Relaxed structures from a DFT study of interstitial O near the interface of Al2O3 on Si(001)

They can include metastable forms and reference structures, such as a clean host or a free molecule. Learned potentials proposed many of the starting structures, and made any amorphous part.

A periodic cell (Al54H4O94Si104, charge -2), relaxed in r2SCAN:
256
Lattice="10.8885 0 0 0 10.8885 0 0.0498 0.3116 31.9149" pbc="T T T"
O 1.514 4.288 0.019
O 4.078 7.103 0.12
Si 8.168 2.357 0.31
Si 0.336 5.377 0.538
Si 5.982 10.389 0.511
Si 5.126 5.908 0.555
Si 10.684 0.434 0.7
Si 2.583 3.206 0.714
Si 3.085 8.27 0.73
Si 7.74 8.76 0.669
O 8.585 3.833 0.803
Si 1.438 7.018 1.829
Si 6.836 1.291 1.857
Si 6.819 6.972 1.875
Si 9.5 9.698 1.912
Si 1.415 1.577 1.961
Si 4.118 4.35 2.015
Si 9.66 4.388 1.964
Si 4.312 9.684 2.033
Si 2.847 0.191 3.24
Si 5.543 2.856 3.165
Si 0.06 8.341 3.201
Si 10.87 2.88 3.319
Si 2.721 5.679 3.333
Si 8.243 5.693 3.272
Si 8.217 0.15 3.364
Si 5.548 8.276 3.396
Si 4.17 1.566 4.616
Si 6.885 4.241 4.569
Si 9.591 7.034 4.649
Si 1.437 9.708 4.575
Si 9.566 1.523 4.706
Si 1.37 4.273 4.653
Si 4.115 6.974 4.709
Si 6.884 9.665 4.73
Si 0.083 0.155 5.976
Si 5.492 0.185 6.001
Si 2.777 2.902 5.966
Si 8.203 2.911 6.004
Si 0.035 5.641 6.004
Si 5.508 5.577 5.964
Si 2.759 8.362 6
Si 8.256 8.341 6.06
Si 1.427 1.527 7.343
Si 4.139 4.248 7.336
Si 6.855 1.541 7.374
Si 9.571 4.268 7.365
Si 6.861 6.944 7.353
Si 1.414 6.991 7.368
Si 4.124 9.708 7.364
Si 9.624 9.713 7.376
Si 2.763 0.166 8.713
Si 8.247 0.18 8.705
Si 0.05 2.882 8.691
Si 5.479 2.901 8.701
Si 2.792 5.613 8.687
Si 8.218 5.615 8.722
Si 0.067 8.348 8.721
Si 5.496 8.323 8.689
Si 4.129 1.527 10.049
Si 1.419 4.249 10.04
Si 6.884 9.681 10.043
Si 9.587 1.532 10.1
Si 6.855 4.247 10.069
Si 4.15 6.957 10.074
Si 9.576 7.006 10.062
Si 1.407 9.699 10.103
Si 5.537 0.191 11.354
Si 2.749 2.859 11.384
Si 8.183 2.875 11.431
Si 0.057 5.634 11.36
Si 5.549 5.628 11.434
Si 2.77 8.306 11.41
Si 8.22 8.336 11.437
Si 0.044 0.164 11.473
Si 4.172 4.189 12.685
Si 9.545 4.313 12.696
Si 4.199 9.694 12.66
Si 1.415 1.536 12.819
Si 6.841 1.496 12.832
Si 1.39 6.949 12.779
Si 9.531 9.7 12.849
Si 6.917 6.976 12.853
Si 10.847 2.96 14.03
Si 2.827 5.531 13.982
Si 2.87 10.998 14.032
Si 5.458 2.866 14.148
Si 10.888 8.288 14.147
Si 5.536 8.428 14.08
Si 8.282 5.585 14.211
Si 8.157 0.168 14.266
Si 4.158 6.977 15.242
Si 1.45 4.2 15.34
Si 1.459 9.674 15.348
Si 4.105 1.477 15.538
Si 9.508 1.68 15.509
Si 6.839 4.2 15.519
Si 9.605 6.954 15.672
Si 6.773 9.687 15.697
Si 0.482 0.615 16.372
Si 2.159 2.29 16.523
Si 5.699 5.912 16.619
Si 2.68 8.134 16.594
Si 0.528 5.816 16.725
Si 7.959 2.733 17.017
Si 7.971 8.101 17.009
Si 5.597 0.431 17.054
O 1.586 7.016 17.183
O 6.847 6.909 17.314
O 6.967 1.387 17.505
H 4.9 5.369 17.738
H 0.173 0.328 17.812
O 3.59 8.726 17.788
O 2.181 2.368 18.204
O 0.424 5.046 18.184
O 8.506 8.747 18.397
O 8.282 3.335 18.468
O 5.204 0.368 18.716
Al 1.603 0.848 19.218
Al 1.066 3.62 19.198
O 1.496 10.021 19.288
Al 7.016 0.885 19.372
Al 3.716 8.271 19.439
O 8.779 0.604 19.593
O 2.505 4.669 19.568
O 5.416 7.611 19.608
O 0.348 2.049 19.68
Al 1.156 6.045 19.701
O 5.437 4.68 19.82
O 7.922 5.606 19.848
Al 8.643 9.636 19.919
Al 6.26 6.154 20.003
O 2.244 7.467 20.003
Al 7.618 3.768 20.116
O 10.686 7.203 20.078
O 6.579 2.28 20.311
Al 0.853 8.77 20.342
O 6.907 10.17 20.327
Al 4.434 0.208 20.382
O 2.886 1.048 20.467
Al 3.908 4.416 20.543
Al 9.83 1.597 20.609
O 0.284 4.675 20.552
Al 9.116 6.632 20.68
O 4.275 9.403 20.69
O 10.164 9.618 20.804
Al 6.014 8.72 20.953
O 9.065 3.131 21.15
O 8.07 8.099 21.079
O 4.129 3.026 21.608
O 6.114 6.584 21.776
O 5.211 0.72 21.914
O 10.585 0.924 22.049
Al 2.809 1.888 22.022
Al 5.845 2.483 22.047
O 3.408 5.482 21.981
O 6.924 4.036 22.053
Al 10.42 4.433 22.107
O 1.374 9.19 22.109
O 9.077 5.691 22.217
O 1.516 3.096 22.35
Al 10.645 10.021 22.506
Al 4.654 6.447 22.731
O 6.206 9.117 22.73
O 7.361 1.651 22.902
Al 2.165 4.63 22.939
Al 8.196 8.422 22.88
Al 6.66 10.914 22.895
Al 8.32 3.104 22.956
O 0.713 5.592 23.038
Al 7.215 5.559 23.081
O 9.987 8.285 23.173
O 2.17 0.89 23.313
O 3.976 7.937 23.26
O 8.341 10.192 23.261
O 10.066 3.177 23.427
Al 2.419 8.742 23.406
Al 0.435 1.83 23.473
Al 10.894 6.97 23.934
O 5.272 2.705 23.956
O 5.474 5.55 23.979
O 7.645 7.128 23.959
O 10.776 10.765 24.244
O 7.946 4.333 24.302
Al 4.974 9.155 24.269
O 2.972 4.103 24.395
O 5.717 10.807 24.488
O 1.456 7.816 24.575
Al 4.728 4.183 24.684
O 3.187 9.746 24.708
Al 9.154 10.431 24.831
Al 2.101 0.422 25.067
Al 5.035 1.395 25.071
O 1.015 2.052 25.271
O 10.238 6.148 25.347
Al 8.867 5.042 25.586
O 5.706 8.268 25.644
O 3.41 1.557 25.697
Al 7.398 7.65 25.653
O 8.567 9.003 25.709
Al 2.293 3.154 25.838
O 8.553 0.561 26.163
Al 1.981 8.412 26.203
O 1.424 10.195 26.443
O 5.84 1.974 26.546
O 4.46 4.316 26.461
O 1.841 4.91 26.508
O 7.721 6.069 26.462
O 9.902 4.209 26.785
O 3.459 7.419 26.764
Al 0.277 5.712 26.901
Al 7.344 1.347 27.124
Al 3.372 5.68 27.059
O 0.777 7.491 27.187
Al 5.182 8.097 27.418
Al 8.224 9.735 27.363
Al 4.689 2.835 27.651
O 2.702 2.886 27.743
O 7.246 8.268 27.681
Al 0.407 10.823 27.765
O 7.969 2.685 28.02
Al 9.693 2.962 27.967
O 9.927 9.693 27.971
Al 7.606 6.563 28.195
O 7.055 10.89 28.208
O 10.606 1.489 28.331
O 5.648 6.533 28.279
O 4.687 9.431 28.354
Al 10.63 8.1 28.502
O 9.414 6.863 28.58
O 0.503 5.191 28.674
O 4.415 1.344 28.776
O 3.303 5.267 28.846
O 5.575 3.777 28.89
Al 1.896 4.179 28.931
O 1.797 10.923 28.941
Al 2.686 1.531 28.963
Al 5.453 10.747 29.13
O 7.939 5.178 29.323
Al 7.256 3.572 29.414
Al 4.992 5.382 29.429
O 9.878 3.48 29.669
Al 9.805 5.375 29.659
O 1.621 2.668 29.914
O 0.586 8.572 29.875
Al 10.821 2.039 30.193
Al 1.415 9.927 30.398
O 5.676 10.851 30.849
O 7.4 2.683 30.857
O 0.4 0.406 31.046
O 5.512 5.516 31.049
O 10.362 6.008 31.169
H 8.213 8.694 31.197
H 3.443 2.888 31.543
O 2.664 9.604 31.485
O 9.744 1.939 31.851

A periodic cell (Al54H4O94Si104), relaxed in r2SCAN:
256
Lattice="10.8885 0 0 0 10.8885 0 0.0498 0.3116 31.9149" pbc="T T T"
O 1.343 4.125 0.124
O 3.944 7.025 0.15
Si 10.884 0.613 0.535
Si 8.389 2.553 0.518
Si 5.968 10.362 0.509
Si 0.191 5.257 0.573
Si 5.019 5.851 0.565
Si 2.979 8.22 0.739
Si 7.578 8.593 0.741
Si 2.486 3.109 0.776
O 10.222 10.092 0.847
Si 6.882 1.273 1.815
Si 9.499 4.139 1.907
Si 1.333 6.913 1.852
Si 6.657 6.851 1.933
Si 4.055 4.259 1.994
Si 4.257 9.637 2.022
Si 1.381 1.542 2.103
Si 9.309 9.403 2.06
Si 5.482 2.751 3.148
Si 8.118 5.51 3.223
Si 2.773 0.067 3.287
Si 2.667 5.594 3.332
Si 10.839 8.15 3.296
Si 8.16 0.069 3.384
Si 10.806 2.837 3.389
Si 5.452 8.22 3.427
Si 4.109 1.465 4.619
Si 6.784 4.127 4.587
Si 1.338 9.586 4.6
Si 9.5 1.442 4.729
Si 1.332 4.201 4.688
Si 9.48 6.829 4.667
Si 4.035 6.897 4.721
Si 6.819 9.586 4.745
Si 0.016 0.068 6.002
Si 5.43 0.094 6.03
Si 2.728 2.815 5.988
Si 8.128 2.82 6.029
Si 5.435 5.499 5.982
Si 2.68 8.269 6.032
Si 10.857 5.522 6.055
Si 8.185 8.225 6.058
Si 1.369 1.441 7.359
Si 6.789 1.455 7.398
Si 4.078 4.169 7.358
Si 9.501 4.161 7.398
Si 1.337 6.906 7.396
Si 6.789 6.861 7.373
Si 4.055 9.62 7.381
Si 9.552 9.612 7.378
Si 2.708 0.087 8.742
Si 8.185 0.089 8.727
Si 5.427 2.832 8.732
Si 10.878 2.792 8.728
Si 2.729 5.534 8.718
Si 8.16 5.534 8.75
Si 5.431 8.248 8.72
Si 10.891 8.277 8.753
Si 9.527 1.444 10.124
Si 4.074 1.459 10.067
Si 1.354 4.176 10.062
Si 6.801 4.175 10.101
Si 4.088 6.885 10.101
Si 9.517 6.931 10.086
Si 1.349 9.626 10.127
Si 6.817 9.611 10.069
Si 5.48 0.131 11.392
Si 2.701 2.8 11.412
Si 10.891 5.568 11.399
Si 2.719 8.245 11.449
Si 8.138 2.807 11.468
Si 5.496 5.564 11.472
Si 8.167 8.274 11.468
Si 10.877 10.977 11.511
Si 4.12 4.13 12.713
Si 9.499 4.246 12.734
Si 4.141 9.641 12.697
Si 1.366 1.475 12.836
Si 1.339 6.89 12.811
Si 6.795 1.434 12.863
Si 6.863 6.924 12.883
Si 9.479 9.633 12.882
Si 2.79 5.48 14.026
Si 10.811 2.905 14.079
Si 5.493 8.388 14.126
Si 2.817 10.948 14.084
Si 5.413 2.82 14.18
Si 10.839 8.236 14.197
Si 8.239 5.535 14.251
Si 8.119 10.994 14.307
Si 4.111 6.939 15.275
Si 1.41 4.162 15.382
Si 1.391 9.645 15.397
Si 9.471 1.626 15.542
Si 6.784 4.163 15.543
Si 4.072 1.43 15.571
Si 9.562 6.903 15.715
Si 6.731 9.644 15.746
Si 0.43 0.581 16.451
Si 2.142 2.258 16.581
Si 2.643 8.115 16.63
Si 5.647 5.869 16.657
Si 0.495 5.782 16.777
Si 7.93 2.719 17.04
Si 5.573 0.41 17.112
Si 7.936 8.062 17.055
O 1.55 6.994 17.202
O 6.821 6.852 17.329
O 6.947 1.371 17.517
H 4.834 5.328 17.763
O 3.597 8.717 17.774
H 0.116 0.298 17.879
O 2.232 2.351 18.239
O 0.419 5.013 18.22
O 8.494 8.738 18.41
O 8.266 3.365 18.458
O 5.184 0.371 18.749
Al 1.113 3.636 19.245
Al 1.64 0.864 19.289
O 1.563 10.036 19.261
Al 7.029 0.906 19.41
Al 3.759 8.305 19.441
O 2.562 4.697 19.533
O 8.794 0.635 19.587
O 5.467 7.674 19.55
O 0.367 2.071 19.664
Al 1.211 6.066 19.724
O 5.492 4.73 19.807
O 7.968 5.659 19.831
Al 8.667 9.662 19.925
Al 6.307 6.215 19.956
O 2.291 7.491 19.998
Al 7.628 3.821 20.127
O 10.734 7.222 20.066
O 6.597 2.32 20.311
Al 0.898 8.798 20.334
O 6.926 10.193 20.332
Al 4.452 0.214 20.434
O 2.914 1.067 20.513
Al 3.958 4.458 20.534
Al 9.843 1.642 20.603
O 0.379 4.693 20.595
Al 9.159 6.677 20.678
O 4.306 9.406 20.723
O 10.215 9.661 20.765
Al 6.057 8.715 20.978
O 9.091 3.179 21.13
O 8.13 8.149 21.079
O 4.173 3.069 21.594
O 6.141 6.697 21.72
O 5.246 0.765 21.93
O 10.641 0.972 22.011
O 6.964 4.106 22.032
O 3.454 5.527 21.964
Al 2.866 1.933 22.053
Al 5.883 2.539 22.051
Al 10.478 4.486 22.136
O 1.417 9.244 22.082
O 9.128 5.735 22.207
O 1.59 3.14 22.399
Al 10.683 10.078 22.483
Al 4.696 6.512 22.697
O 6.268 9.172 22.738
O 7.402 1.713 22.888
Al 8.363 3.163 22.944
Al 8.257 8.492 22.877
Al 6.714 10.967 22.884
Al 2.225 4.688 22.956
O 0.768 5.645 23.049
Al 7.275 5.625 23.069
O 10.046 8.351 23.15
O 4.03 8 23.235
O 8.407 10.269 23.21
O 2.205 0.896 23.294
O 10.109 3.209 23.414
Al 2.481 8.812 23.372
Al 0.469 1.843 23.479
O 5.334 2.79 23.933
O 5.547 5.628 23.925
Al 0.072 7.049 23.919
O 7.711 7.189 23.94
O 10.795 10.873 24.214
O 8 4.401 24.288
Al 5.033 9.217 24.255
O 3.049 4.221 24.433
O 1.522 7.887 24.543
O 5.795 10.869 24.485
Al 4.827 4.275 24.676
O 3.256 9.79 24.697
Al 9.178 10.55 24.803
Al 2.198 0.474 25.046
Al 5.14 1.472 25.053
O 1.093 2.105 25.261
O 10.303 6.229 25.33
O 3.501 1.604 25.61
Al 8.917 5.132 25.568
Al 7.454 7.739 25.627
O 5.763 8.333 25.62
O 8.601 9.111 25.657
Al 2.396 3.171 25.799
O 8.58 0.676 26.142
Al 2.064 8.515 26.157
O 4.629 4.465 26.444
O 7.785 6.169 26.444
O 1.494 10.282 26.399
O 5.929 2.091 26.523
O 1.918 4.951 26.623
O 3.532 7.521 26.722
O 9.94 4.301 26.772
Al 0.329 5.842 26.884
Al 3.509 5.793 27.01
O 0.842 7.61 27.137
Al 7.403 1.448 27.154
Al 8.278 9.845 27.317
Al 5.256 8.204 27.399
O 2.902 2.954 27.62
O 7.299 8.381 27.639
Al 4.836 2.977 27.651
Al 0.497 10.944 27.718
Al 9.725 3.058 27.948
O 9.989 9.834 27.881
O 8.016 2.736 28.134
Al 7.669 6.688 28.171
O 7.115 10.973 28.207
O 10.705 1.621 28.284
O 5.725 6.651 28.281
O 4.733 9.53 28.333
Al 10.688 8.251 28.432
Al 1.972 4.342 28.643
O 9.47 7.022 28.556
O 0.551 5.372 28.654
O 4.549 1.467 28.787
O 3.404 5.378 28.779
Al 2.816 1.673 28.892
O 5.691 3.884 28.926
O 1.936 11.059 28.855
Al 5.517 10.83 29.113
O 8.019 5.318 29.292
Al 5.062 5.486 29.41
Al 7.365 3.719 29.512
O 9.956 3.62 29.626
Al 9.87 5.518 29.606
O 1.751 2.897 29.726
O 0.618 8.799 29.792
Al 0.108 2.256 30.084
Al 1.536 10.088 30.324
O 5.718 10.88 30.848
O 0.714 0.729 30.948
O 7.575 3.176 31.122
O 5.515 5.567 31.054
O 10.324 6.043 31.191
H 8.176 8.542 31.313
O 2.634 9.6 31.514
H 3.266 2.695 31.613
O 9.855 2.052 31.814

A periodic cell (Al54H4O94Si104), relaxed in r2SCAN:
256
Lattice="10.8885 0 0 0 10.8885 0 0.0498 0.3116 31.9149" pbc="T T T"
O 1.491 4.286 0.013
O 4.024 7.103 0.132
Si 8.645 2.842 0.371
Si 0.325 5.396 0.491
Si 5.096 5.928 0.546
Si 5.952 10.419 0.486
Si 10.709 0.494 0.645
Si 7.697 8.777 0.636
Si 2.565 3.208 0.697
Si 3.054 8.287 0.734
O 8.035 1.961 1.559
Si 1.393 7.03 1.812
Si 9.677 4.332 1.855
Si 6.781 6.986 1.852
Si 9.431 9.762 1.869
Si 6.66 1.188 2.02
Si 1.425 1.568 1.96
Si 4.077 4.357 2.004
Si 4.301 9.683 2.046
Si 5.396 2.819 3.22
Si 8.177 5.593 3.157
Si 10.862 8.342 3.15
Si 2.801 0.151 3.253
Si 10.839 2.853 3.299
Si 2.65 5.655 3.319
Si 5.491 8.231 3.403
Si 8.072 10.881 3.466
Si 6.822 4.192 4.538
Si 9.476 1.478 4.649
Si 1.33 4.219 4.647
Si 9.523 6.955 4.565
Si 1.364 9.668 4.554
Si 4.076 1.514 4.667
Si 4.049 6.93 4.693
Si 6.803 9.526 4.825
Si 5.436 0.13 6.033
Si 10.895 0.126 5.951
Si 2.702 2.862 6.009
Si 8.15 2.872 5.985
Si 5.457 5.535 5.953
Si 10.87 5.599 5.974
Si 2.698 8.327 5.989
Si 8.216 8.211 6.083
Si 4.096 4.208 7.338
Si 9.516 4.229 7.345
Si 1.357 6.949 7.348
Si 1.344 1.479 7.352
Si 6.811 1.502 7.369
Si 6.802 6.867 7.38
Si 4.056 9.66 7.373
Si 9.57 9.655 7.352
Si 2.7 0.123 8.727
Si 8.199 0.128 8.703
Si 10.872 2.848 8.703
Si 5.439 2.863 8.713
Si 8.17 5.548 8.746
Si 2.743 5.579 8.689
Si 0.02 8.311 8.723
Si 5.442 8.281 8.703
Si 4.08 1.49 10.046
Si 1.367 4.215 10.037
Si 6.83 9.647 10.048
Si 9.532 1.486 10.105
Si 6.811 4.194 10.095
Si 4.098 6.918 10.085
Si 9.531 6.963 10.061
Si 1.356 9.653 10.114
Si 5.487 0.159 11.373
Si 2.71 2.833 11.393
Si 10.901 5.599 11.38
Si 2.729 8.274 11.438
Si 8.179 8.303 11.448
Si 10.883 0.121 11.491
Si 8.143 2.829 11.464
Si 5.504 5.591 11.456
Si 4.129 4.156 12.703
Si 9.511 4.273 12.719
Si 4.153 9.667 12.685
Si 1.376 1.503 12.818
Si 1.349 6.914 12.798
Si 6.798 1.456 12.854
Si 6.875 6.949 12.865
Si 9.488 9.661 12.866
Si 2.796 5.502 14.018
Si 10.819 2.927 14.067
Si 5.503 8.408 14.113
Si 2.827 10.973 14.071
Si 5.419 2.842 14.174
Si 8.247 5.556 14.239
Si 10.849 8.26 14.183
Si 8.124 11.014 14.294
Si 4.123 6.958 15.266
Si 1.42 4.176 15.375
Si 1.406 9.663 15.384
Si 9.477 1.644 15.53
Si 6.796 4.18 15.54
Si 4.079 1.45 15.567
Si 9.573 6.922 15.702
Si 6.742 9.661 15.735
Si 0.435 0.595 16.436
Si 2.145 2.269 16.577
Si 2.653 8.13 16.624
Si 5.657 5.888 16.652
Si 0.503 5.794 16.769
Si 7.936 2.723 17.04
Si 7.949 8.078 17.044
Si 5.578 0.418 17.105
O 1.556 7.008 17.184
O 6.829 6.875 17.312
O 6.953 1.375 17.514
H 4.85 5.35 17.764
O 3.598 8.718 17.784
H 0.122 0.308 17.863
O 2.218 2.351 18.238
O 0.43 5.023 18.213
O 8.504 8.742 18.405
O 8.273 3.356 18.464
O 5.188 0.368 18.744
Al 1.096 3.629 19.247
Al 1.633 0.857 19.289
O 1.537 10.032 19.266
Al 7.031 0.892 19.409
Al 3.756 8.283 19.446
O 8.794 0.62 19.595
O 2.545 4.681 19.557
O 5.46 7.644 19.572
O 0.361 2.06 19.674
Al 1.197 6.056 19.734
O 5.474 4.708 19.813
O 7.956 5.636 19.843
Al 8.664 9.647 19.93
Al 6.295 6.186 19.991
O 2.28 7.481 19.997
Al 7.63 3.798 20.135
O 10.723 7.214 20.076
O 6.595 2.302 20.315
Al 0.888 8.789 20.341
O 6.922 10.176 20.326
Al 4.452 0.204 20.43
O 2.911 1.053 20.514
Al 3.947 4.439 20.547
Al 9.844 1.619 20.617
O 0.342 4.684 20.585
Al 9.151 6.653 20.688
O 4.302 9.396 20.716
O 10.202 9.643 20.785
Al 6.05 8.708 20.978
O 9.088 3.154 21.143
O 8.116 8.127 21.082
O 4.166 3.051 21.61
O 6.134 6.656 21.75
O 5.243 0.743 21.933
O 10.639 0.948 22.029
O 6.955 4.077 22.042
O 3.443 5.511 21.974
Al 2.856 1.916 22.059
Al 5.877 2.513 22.059
Al 10.468 4.459 22.138
O 1.414 9.23 22.092
O 9.117 5.711 22.217
O 1.566 3.118 22.379
Al 10.679 10.053 22.499
Al 4.685 6.485 22.724
O 6.256 9.151 22.741
O 7.399 1.684 22.894
Al 8.247 8.465 22.881
Al 6.703 10.945 22.902
Al 8.356 3.136 22.955
Al 2.213 4.659 22.953
O 0.758 5.62 23.048
Al 7.26 5.596 23.081
O 4.021 7.98 23.249
O 10.036 8.324 23.16
O 8.39 10.237 23.244
O 2.216 0.891 23.323
O 10.102 3.187 23.428
Al 2.47 8.794 23.387
Al 0.464 1.826 23.493
Al 0.061 7.016 23.929
O 7.697 7.165 23.945
O 5.331 2.749 23.952
O 5.528 5.592 23.956
O 10.793 10.838 24.23
O 7.989 4.37 24.294
Al 5.025 9.19 24.27
O 3.041 4.15 24.404
O 5.776 10.843 24.498
O 1.51 7.864 24.55
Al 4.8 4.229 24.687
O 3.244 9.765 24.724
Al 9.18 10.503 24.827
Al 2.189 0.466 25.077
Al 5.12 1.442 25.079
O 1.082 2.082 25.275
O 10.289 6.192 25.337
Al 8.912 5.091 25.573
Al 7.449 7.701 25.634
O 5.76 8.304 25.634
O 3.49 1.597 25.682
O 8.607 9.064 25.691
Al 2.358 3.185 25.828
O 8.599 0.624 26.179
Al 2.065 8.474 26.166
O 7.762 6.12 26.435
O 1.486 10.252 26.424
O 5.924 2.046 26.546
O 4.551 4.377 26.464
O 1.9 4.941 26.518
O 3.525 7.461 26.737
O 9.929 4.254 26.779
Al 0.335 5.78 26.881
Al 3.44 5.73 27.036
O 0.855 7.555 27.144
Al 7.399 1.395 27.166
Al 5.234 8.136 27.404
Al 8.279 9.783 27.354
O 2.784 2.924 27.706
Al 4.779 2.903 27.657
O 7.297 8.322 27.669
Al 0.465 10.884 27.733
Al 9.73 3.005 27.953
O 9.989 9.753 27.951
O 8.017 2.685 28.143
Al 7.664 6.624 28.16
O 7.1 10.92 28.218
O 10.679 1.552 28.303
O 5.709 6.579 28.269
O 4.719 9.462 28.343
O 9.492 6.92 28.496
Al 10.706 8.158 28.452
O 4.487 1.391 28.749
O 0.582 5.278 28.65
Al 1.96 4.228 28.845
O 3.371 5.307 28.818
Al 2.76 1.571 28.922
O 5.655 3.813 28.938
O 1.851 10.972 28.927
Al 5.488 10.78 29.101
O 8.014 5.266 29.284
Al 5.046 5.432 29.412
Al 7.339 3.675 29.491
O 9.978 3.561 29.626
Al 9.879 5.45 29.581
O 0.647 8.589 29.85
O 1.716 2.727 29.871
Al 10.93 2.109 30.134
Al 1.452 9.96 30.366
O 5.665 10.92 30.831
O 0.414 0.421 31.009
O 5.521 5.567 31.047
O 7.62 3.189 31.111
O 10.349 6.053 31.136
H 8.146 8.691 31.165
O 2.657 9.649 31.513
H 3.442 2.873 31.555
O 9.977 2.136 31.773
